Computed values

We ran DFT (r2SCAN) on interstitial O in the GeO2/Ge(001) interface region (3.8 Å into the Ge from interface 1, bonded to 2 Ge at charge 0) (remark: one site in one model; shallow levels aren't counted) and found that its charge state stable for all Fermi levels in the Ge band gap is 0.00 e.